Calculated properties

r2SCAN run on orthorhombic La3Cu9Zn2 (Immm, No. 71) finished: formation energy = -0.17 eV/atom
r2SCAN run on tetragonal ScNbCo2 (P4/mmm, No. 123) finished: reflectance (450 nm) = 52 %, reflectance (550 nm) = 51 %, reflectance (633 nm) = 50 %, reflectance (650 nm) = 50 %
r2SCAN run on Ni12Pt3Al (P4/mmm) finished: states at Fermi level with spin-orbit coupling = 1.13 per eV per atom, cohesive energy with spin-orbit coupling = 4.77 eV/atom
r2SCAN run on tetragonal Zr21S8 (I4/m, No. 87) finished: electrons per atom (filled shells, Zr 4d) = 3.1, band centre from the Fermi level (filled shells, Zr 4d) = -1.79 eV, electrons per atom (filled shells, S 3p) = 4.5, band centre from the Fermi level (filled shells, S 3p) = -5.84 eV
r2SCAN+rVV10 run on C18H18Br2N2 (P21/c) finished: electron density of states mass = 3.1 m_e, effective density of conduction states at 300 K = 1.4e+20 per cm³, distance to the next conduction band = 0.00 eV, hole mass = 13 m_e, hole density of states mass = 16 m_e, effective density of valence states at 300 K = 1.6e+21 per cm³
r2SCAN+rVV10 run on trigonal LiInSnCl6 (P-31c, No. 163) finished: formation energy = -1.50 eV/atom
r2SCAN run on BaAg5 (P6/mmm) finished: plasma frequency = 5.13 eV, rms Fermi velocity = 6.25 ×10⁵ m/s, resistivity times mean free path = 14.6 ×10⁻¹⁶ Ω m², lowest plasma frequency = 3.94 eV, highest plasma frequency = 6.93 eV, resistivity times mean free path along best axis = 8.93 ×10⁻¹⁶ Ω m²
r2SCAN run on rhombohedral Mg4TiNb3N8 (R-3m, No. 166) finished: shear modulus = 160 GPa, Young's modulus = 387 GPa, Poisson ratio = 0.21, density = 5.41 g/cm³, hydrostatic bulk modulus = 223 GPa, universal anisotropy index = 0.17
r2SCAN run on cubic NbMnFeAl (F-43m, No. 216) finished: bulk modulus = 144 GPa
r2SCAN run on tetragonal Sc3Ru2Ga (P4/mmm, No. 123) finished: elastic constant (C11) = 220 GPa, elastic constant (C12) = 78.3 GPa, elastic constant (C13) = 86.3 GPa, elastic constant (C33) = 175 GPa, elastic constant (C44) = 60.2 GPa, elastic constant (C66) = 61.5 GPa
r2SCAN run on Sr2Pd2Si (Fdd2) finished: volume = 23.5 Å³/atom
r2SCAN run on YbP5O14 (C2/c) finished: electrons per atom (filled shells, Yb 5d) = 1.1, band centre from the valence band top (filled shells, Yb 5d) = -3.86 eV, electrons per atom (filled shells, Yb 4f) = 13, band centre from the valence band top (filled shells, Yb 4f) = -1.11 eV, electrons per atom (filled shells, P 3p) = 1.1, band centre from the valence band top (filled shells, P 3p) = -6.08 eV
r2SCAN+rVV10 run on triclinic C15H12N2OS (P-1, No. 2) finished: electrons per atom (filled shells, C 2p) = 2.7, band centre from the valence band top (filled shells, C 2p) = -5.36 eV, electrons per atom (filled shells, H 1s) = 0.7, band centre from the valence band top (filled shells, H 1s) = -6.23 eV, electrons per atom (filled shells, O 2p) = 4.6, band centre from the valence band top (filled shells, O 2p) = -5.38 eV
r2SCAN run on Zr4AuGaN2 (P-6m2) finished: wavelength (dip in reflectance) = 430 nm, reflectance (dip in reflectance) = 45 %
r2SCAN shifted to the HSE06 gap run on tetragonal Li6MnS4 (P42/nmc, No. 137) finished: refractive index at long wavelengths = 1.97, electronic permittivity = 3.86, refractive index at 589 nm = 2.02, birefringence at long wavelengths = 0.033, birefringence at 589 nm = 0.039, Abbe number = 25
r2SCAN run on trigonal TaNbGaB (P-3m1, No. 164) finished: mean Bader charge (Ta) = 1.25 e, mean Bader charge (Nb) = 1.16 e, mean Bader charge (Ga) = -0.70 e, mean Bader charge (B) = -1.72 e
r2SCAN+U run on triclinic Bi2MnGaO6 (P1, No. 1) finished: energy above hull = 48 meV/atom, density = 8.54 g/cm³, formation energy with spin-orbit coupling = -1.607 eV/atom
r2SCAN run on orthorhombic Sr3Ga3Al2 (Cmcm, No. 63) finished: plasma frequency = 2.45 eV, rms Fermi velocity = 4.45 ×10⁵ m/s, resistivity times mean free path = 37.8 ×10⁻¹⁶ Ω m², lowest plasma frequency = 1.60 eV, highest plasma frequency = 3.23 eV, resistivity times mean free path along best axis = 22.1 ×10⁻¹⁶ Ω m²
r2SCAN run on MoCoGa (F-43m) finished: energy above hull = 86 meV/atom, cohesive energy = 4.48 eV/atom, density = 8.58 g/cm³
r2SCAN run on Hf2ZrIrCu2Al3 (Amm2) finished: colour CIELAB (L*) = 76, colour CIELAB (a*) = 1, colour CIELAB (b*) = 4, colour CIELAB (C*) = 4
r2SCAN+rVV10 run on GaNb2Te4 (P21/c) finished: states at the Fermi level = 0.41 per eV per atom
r2SCAN run on Ir2PtGe4 (C2/m) finished: theoretical band gap = 0.00 eV
HSE06 run on triclinic C14H12ClNO2 (P-1, No. 2) finished: theoretical least direct gap = 4.11 eV, theoretical band gap with spin-orbit coupling = 4.07 eV
r2SCAN run on tetragonal Y2Cu2O2TeSe (P4mm, No. 99) finished: nearest neighbours (Y–O) = 2.25 Å, nearest neighbours (Cu–Se) = 2.49 Å, nearest neighbours (Cu–Te) = 2.66 Å